Relaxed structures from a DFT study of these cases:
- In in place of one Ti atom 1.0 Å below the Si-terminated C49-TiSi2(021) surface; axes a < c < b
- In in place of one Ti atom 1.3 Å below the Si-terminated C49-TiSi2(021) surface; axes a < c < b
- In in place of one Ti atom 4.2 Å below the Si-terminated C49-TiSi2(021) surface; axes a < c < b

They can include metastable forms, forms that only their symmetry keeps from distorting, and reference structures, such as a clean host or a free molecule. Many lattices were held, and may come from another functional. Learned potentials proposed many of the starting structures, and made any amorphous part.

A slab (1 In, 48 Si and 23 Ti atoms), relaxed in rev-vdW-DF2 with the first 24 atoms held:
72
Lattice="9.3262 0 0 -3.2944 8.7249 0 0 0 25.3" pbc="T T F"
Si 5.663 0.383 5.5
Si 7.674 3.291 5.5
Si 0.358 6.2 5.5
Si 3.088 2.163 5.871
Si 5.099 5.072 5.871
Si -2.217 7.98 5.871
Ti 8.273 0.728 6.526
Ti 0.958 3.636 6.526
Ti 2.968 6.545 6.526
Ti 5.544 2.615 6.798
Ti -1.771 5.523 6.798
Ti 0.239 8.431 6.798
Si 1.403 1.179 7.454
Si 3.414 4.087 7.454
Si 5.425 6.996 7.454
Si 6.144 0.051 7.824
Si 8.154 2.959 7.824
Si 0.839 5.868 7.824
Si 4.296 1.328 8.66
Si 6.307 4.237 8.66
Si -1.009 7.145 8.66
Si 9.037 0.2 9.031
Si 1.721 3.109 9.031
Si 3.732 6.017 9.031
Ti 6.913 1.671 9.695
Ti -0.404 4.578 9.705
Ti 1.606 7.484 9.695
Ti 2.178 0.647 10.01
Ti 4.185 3.551 10.01
Ti 6.193 6.464 10.007
Si 0.047 2.117 10.634
Si 2.057 5.025 10.633
Si 4.06 7.939 10.624
Si 4.787 0.989 10.998
Si 6.791 3.902 10.994
Si -0.525 6.81 10.994
Si 2.94 2.266 11.86
Si 4.959 5.166 11.858
Si -2.354 8.078 11.859
Si 7.671 1.154 12.208
Si 0.357 4.052 12.229
Si 2.357 6.958 12.208
Ti 5.557 2.601 12.864
Ti -1.777 5.527 12.861
Ti 0.257 8.425 12.864
Ti 4.831 7.406 13.105
Ti 0.8 1.58 13.154
Ti 2.825 4.51 13.154
Si 8.009 3.075 13.815
Si 0.679 5.963 13.815
Si 6.044 0.12 13.862
Si 3.458 1.909 14.179
Si 5.427 4.843 14.187
Si -1.886 7.753 14.187
Si 8.749 0.229 15.038
Si 1.623 3.176 15.006
Si 3.603 6.276 15.037
Si 6.297 2.099 15.425
Si 0.988 7.909 15.426
Si -1.031 5.011 15.497
Ti 2.133 0.656 15.975
Ti 4.161 3.591 15.975
Ti 6.151 6.493 15.981
Ti -0.508 2.498 16.269
Ti 1.505 5.41 16.269
Si 4.509 1.182 16.948
Si 6.699 3.898 17.021
Si -0.554 6.897 17.02
Si 9.201 0.017 17.324
Si 1.881 2.998 17.328
Si 3.957 5.934 17.324
In 3.244 8.514 17.941

A slab (1 In, 48 Si and 23 Ti atoms), relaxed in rev-vdW-DF2 with the first 24 atoms held:
72
Lattice="9.3262 0 0 -3.2944 8.7249 0 0 0 25.3" pbc="T T F"
Si 5.663 0.383 5.5
Si 7.674 3.291 5.5
Si 0.358 6.2 5.5
Si 3.088 2.163 5.871
Si 5.099 5.072 5.871
Si -2.217 7.98 5.871
Ti 8.273 0.728 6.526
Ti 0.958 3.636 6.526
Ti 2.968 6.545 6.526
Ti 5.544 2.615 6.798
Ti -1.771 5.523 6.798
Ti 0.239 8.431 6.798
Si 1.403 1.179 7.454
Si 3.414 4.087 7.454
Si 5.425 6.996 7.454
Si 6.144 0.051 7.824
Si 8.154 2.959 7.824
Si 0.839 5.868 7.824
Si 4.296 1.328 8.66
Si 6.307 4.237 8.66
Si -1.009 7.145 8.66
Si 9.037 0.2 9.031
Si 1.721 3.109 9.031
Si 3.732 6.017 9.031
Ti 6.912 1.672 9.7
Ti -0.404 4.577 9.706
Ti 1.607 7.484 9.694
Ti 2.175 0.646 10.011
Ti 4.185 3.551 10.009
Ti 6.195 6.467 10.006
Si 0.046 2.119 10.634
Si 2.059 5.025 10.629
Si 4.061 7.94 10.624
Si 4.784 0.985 10.998
Si 6.791 3.907 10.995
Si -0.522 6.81 10.995
Si 2.937 2.264 11.852
Si 4.958 5.173 11.852
Si -2.348 8.074 11.866
Si 7.677 1.152 12.214
Si 0.36 4.055 12.227
Si 2.356 6.959 12.205
Ti 5.557 2.598 12.86
Ti -1.774 5.531 12.866
Ti 0.254 8.42 12.869
Ti 2.827 4.511 13.144
Ti 4.835 7.409 13.109
Ti 0.804 1.578 13.158
Si 8.019 3.084 13.808
Si 0.682 5.964 13.818
Si 6.04 0.114 13.852
Si 3.448 1.907 14.168
Si 5.432 4.853 14.174
Si -1.891 7.753 14.205
Si 1.617 3.182 14.992
Si 3.604 6.245 15.019
Si 8.75 0.231 15.064
Si 6.29 2.13 15.382
Si 1.023 7.899 15.443
Si -1.042 5.02 15.534
Ti 4.144 3.608 15.929
Ti 2.158 0.667 15.991
Ti 6.108 6.492 16.015
Ti -0.497 2.514 16.237
Ti 1.506 5.414 16.293
Si 4.543 1.197 16.906
Si 6.616 3.927 16.995
Si -0.55 6.915 17.035
Si 1.891 3.021 17.313
Si 3.822 6.109 17.315
Si 5.986 8.709 17.357
In 6.899 1.103 18.114

A slab (1 In, 48 Si and 23 Ti atoms), relaxed in rev-vdW-DF2 with the first 24 atoms held:
72
Lattice="9.3262 0 0 -3.2944 8.7249 0 0 0 25.3" pbc="T T F"
Si 5.663 0.383 5.5
Si 7.674 3.291 5.5
Si 0.358 6.2 5.5
Si 3.088 2.163 5.871
Si 5.099 5.072 5.871
Si -2.217 7.98 5.871
Ti 8.273 0.728 6.526
Ti 0.958 3.636 6.526
Ti 2.968 6.545 6.526
Ti 5.544 2.615 6.798
Ti -1.771 5.523 6.798
Ti 0.239 8.431 6.798
Si 1.403 1.179 7.454
Si 3.414 4.087 7.454
Si 5.425 6.996 7.454
Si 6.144 0.051 7.824
Si 8.154 2.959 7.824
Si 0.839 5.868 7.824
Si 4.296 1.328 8.66
Si 6.307 4.237 8.66
Si -1.009 7.145 8.66
Si 9.037 0.2 9.031
Si 1.721 3.109 9.031
Si 3.732 6.017 9.031
Ti 6.912 1.664 9.699
Ti -0.404 4.577 9.695
Ti 1.611 7.487 9.699
Ti 2.171 0.641 10.003
Ti 4.188 3.559 10.003
Ti 6.196 6.462 10.023
Si 0.05 2.107 10.627
Si 2.067 5.026 10.627
Si 4.082 7.924 10.644
Si 4.779 0.994 10.988
Si 6.784 3.9 10.98
Si -0.525 6.818 10.98
Si 2.938 2.267 11.84
Si 4.989 5.142 11.934
Si -2.321 8.058 11.934
Si 7.682 1.138 12.22
Si 0.357 4.052 12.196
Si 2.377 6.953 12.22
Ti 5.54 2.619 12.834
Ti -1.773 5.525 12.82
Ti 0.234 8.433 12.834
Ti 0.804 1.597 13.131
Ti 2.811 4.5 13.131
Ti 4.849 7.394 13.187
Si 6.027 0.132 13.796
Si 8.001 3.071 13.766
Si 0.681 5.971 13.766
Si 3.473 1.898 14.154
Si 5.615 4.841 14.348
Si -1.82 7.579 14.346
Si 1.625 3.175 14.975
Si 9.025 0.232 15.108
Si 3.698 6.018 15.105
Si 6.298 2.045 15.38
Si -1.133 5.083 15.398
Si 1.039 7.928 15.38
Ti 2.21 0.726 15.987
Ti 4.122 3.494 15.987
Ti -0.571 2.627 16.178
Ti 1.364 5.423 16.178
Ti 3.538 8.3 16.284
Si 4.745 1.017 16.999
Si 6.609 3.843 16.992
Si -0.529 7.002 16.995
Si 1.785 3.062 17.318
Si -0.021 0.512 17.476
Si 3.541 5.661 17.472
In 6.101 6.535 17.658

A slab (1 In, 48 Si and 23 Ti atoms), relaxed in rev-vdW-DF2 with the first 24 atoms held:
72
Lattice="9.3262 0 0 -3.2944 8.7249 0 0 0 25.3" pbc="T T F"
Si 5.663 0.383 5.5
Si 7.674 3.291 5.5
Si 0.358 6.2 5.5
Si 3.088 2.163 5.871
Si 5.099 5.072 5.871
Si -2.217 7.98 5.871
Ti 8.273 0.728 6.526
Ti 0.958 3.636 6.526
Ti 2.968 6.545 6.526
Ti 5.544 2.615 6.798
Ti -1.771 5.523 6.798
Ti 0.239 8.431 6.798
Si 1.403 1.179 7.454
Si 3.414 4.087 7.454
Si 5.425 6.996 7.454
Si 6.144 0.051 7.824
Si 8.154 2.959 7.824
Si 0.839 5.868 7.824
Si 4.296 1.328 8.66
Si 6.307 4.237 8.66
Si -1.009 7.145 8.66
Si 9.037 0.2 9.031
Si 1.721 3.109 9.031
Si 3.732 6.017 9.031
Ti 6.907 1.665 9.7
Ti -0.403 4.581 9.699
Ti 1.608 7.488 9.699
Ti 2.169 0.644 10.006
Ti 4.186 3.558 10.003
Ti 6.197 6.467 10.018
Si 0.044 2.112 10.628
Si 2.068 5.025 10.632
Si 4.073 7.927 10.637
Si 4.773 0.991 10.995
Si 6.783 3.9 10.979
Si -0.525 6.822 10.983
Si 2.938 2.269 11.847
Si 4.983 5.149 11.912
Si -2.317 8.059 11.929
Si 7.671 1.142 12.215
Si 0.365 4.057 12.193
Si 2.369 6.957 12.212
Ti 5.521 2.635 12.829
Ti -1.765 5.519 12.817
Ti 0.227 8.43 12.862
Ti 0.803 1.609 13.129
Ti 2.817 4.506 13.144
Ti 4.837 7.397 13.143
Si 5.995 0.131 13.815
Si 8.002 3.072 13.772
Si 0.686 5.967 13.797
Si 3.446 1.91 14.18
Si 5.566 4.888 14.314
Si -1.853 7.556 14.348
Si 8.974 0.235 15.017
Si 1.599 3.182 14.996
Si 3.673 6.099 15.061
Si 6.275 2.112 15.252
Si -1.046 5.022 15.364
Si 1.017 7.894 15.426
Ti 2.15 0.686 16.015
Ti 4.071 3.568 16.009
Ti -0.584 2.517 16.189
Ti 1.414 5.43 16.233
Ti 3.527 8.391 16.292
Si 4.585 1.08 16.999
Si -0.672 6.913 17.016
Si 9.282 0.09 17.339
Si 1.753 3.031 17.322
Si 3.674 5.948 17.416
In 6.315 5.372 17.5
Si 6.427 2.471 17.57

A slab (1 In, 48 Si and 23 Ti atoms), relaxed in rev-vdW-DF2 with the first 24 atoms held:
72
Lattice="9.3262 0 0 -3.2944 8.7249 0 0 0 25.3" pbc="T T F"
Si 5.663 0.383 5.5
Si 7.674 3.291 5.5
Si 0.358 6.2 5.5
Si 3.088 2.163 5.871
Si 5.099 5.072 5.871
Si -2.217 7.98 5.871
Ti 8.273 0.728 6.526
Ti 0.958 3.636 6.526
Ti 2.968 6.545 6.526
Ti 5.544 2.615 6.798
Ti -1.771 5.523 6.798
Ti 0.239 8.431 6.798
Si 1.403 1.179 7.454
Si 3.414 4.087 7.454
Si 5.425 6.996 7.454
Si 6.144 0.051 7.824
Si 8.154 2.959 7.824
Si 0.839 5.868 7.824
Si 4.296 1.328 8.66
Si 6.307 4.237 8.66
Si -1.009 7.145 8.66
Si 9.037 0.2 9.031
Si 1.721 3.109 9.031
Si 3.732 6.017 9.031
Ti 6.922 1.655 9.711
Ti -0.411 4.582 9.699
Ti 1.623 7.481 9.711
Ti 2.187 0.653 10.004
Ti 4.183 3.54 10.004
Ti 6.19 6.466 10.024
Si 0.061 2.128 10.63
Si 2.052 5.008 10.63
Si 4.064 7.936 10.595
Si 4.759 1.008 10.983
Si 6.798 3.894 10.996
Si -0.515 6.806 10.996
Si 2.948 2.26 11.886
Si 4.953 5.091 11.894
Si -2.287 8.109 11.894
Si 7.664 1.249 12.21
Si 0.321 4.076 12.24
Si 2.265 6.931 12.21
Ti 5.549 2.594 12.87
Ti -1.804 5.545 12.884
Ti 0.26 8.434 12.87
Ti 0.809 1.628 13.161
Ti 2.784 4.484 13.161
In 4.817 7.415 13.328
Si 5.889 0.227 13.899
Si 7.994 3.088 13.87
Si 0.662 5.972 13.87
Si 3.469 1.9 14.25
Si 5.537 4.687 14.32
Si -1.702 7.706 14.32
Si 1.62 3.178 15.068
Si 9.061 0.358 15.157
Si 3.593 5.937 15.157
Si -1.067 5.036 15.518
Si 6.303 2.126 15.559
Si 0.964 7.894 15.559
Ti 6.116 6.517 16.031
Ti 2.148 0.714 16.115
Ti 4.112 3.555 16.115
Ti -0.548 2.583 16.337
Ti 1.411 5.417 16.337
Ti 3.51 8.319 16.292
Si 4.725 1.032 17.088
Si 6.661 4.022 17.105
Si -0.683 6.889 17.106
Si 1.824 3.037 17.404
Si 9.179 0.15 17.455
Si 3.828 5.902 17.455

A slab (1 In, 48 Si and 23 Ti atoms), relaxed in rev-vdW-DF2 with the first 24 atoms held:
72
Lattice="9.3262 0 0 -3.2944 8.7249 0 0 0 25.3" pbc="T T F"
Si 5.663 0.383 5.5
Si 7.674 3.291 5.5
Si 0.358 6.2 5.5
Si 3.088 2.163 5.871
Si 5.099 5.072 5.871
Si -2.217 7.98 5.871
Ti 8.273 0.728 6.526
Ti 0.958 3.636 6.526
Ti 2.968 6.545 6.526
Ti 5.544 2.615 6.798
Ti -1.771 5.523 6.798
Ti 0.239 8.431 6.798
Si 1.403 1.179 7.454
Si 3.414 4.087 7.454
Si 5.425 6.996 7.454
Si 6.144 0.051 7.824
Si 8.154 2.959 7.824
Si 0.839 5.868 7.824
Si 4.296 1.328 8.66
Si 6.307 4.237 8.66
Si -1.009 7.145 8.66
Si 9.037 0.2 9.031
Si 1.721 3.109 9.031
Si 3.732 6.017 9.031
Ti 6.885 1.687 9.682
Ti -0.43 4.596 9.683
Ti 1.609 7.484 9.677
Ti 2.177 0.644 9.99
Ti 4.169 3.557 9.995
Ti 6.187 6.476 9.996
Si 0.045 2.118 10.599
Si 2.047 5.034 10.611
Si 4.055 7.94 10.611
Si 6.753 3.928 10.977
Si 4.743 0.899 11.062
Si -0.449 6.879 11.062
Si 4.902 5.208 11.821
Si 2.954 2.203 11.889
Si -2.301 8.091 11.89
Si 7.68 1.184 12.159
Si 0.322 4.03 12.159
Si 2.232 7.053 12.23
Ti 5.508 2.651 12.826
Ti -1.818 5.544 12.826
Ti 0.768 1.617 13.15
Ti 2.79 4.516 13.106
Ti 4.803 7.428 13.107
Si 6.087 0.256 13.736
Si 0.627 5.848 13.735
Si 7.971 3.085 13.79
Si 3.398 1.872 14.196
Si 5.408 4.858 14.163
Si -1.834 7.791 14.197
Si 8.887 0.277 14.997
Si 1.595 3.221 14.996
Si 3.546 6.146 14.995
In 0.808 8.038 15.106
Si 6.248 2.152 15.439
Si -1.09 5.028 15.44
Ti 4.092 3.668 15.997
Ti 6.055 6.508 15.998
Ti 1.99 0.772 16.112
Ti -0.586 2.554 16.263
Ti 1.402 5.473 16.284
Ti 3.418 8.388 16.285
Si 6.653 3.998 17.013
Si 4.584 1.362 17.068
Si -0.934 6.862 17.065
Si 9.034 0.15 17.327
Si 1.767 3.129 17.327
Si 3.835 5.945 17.318
Si 1.079 7.854 17.862
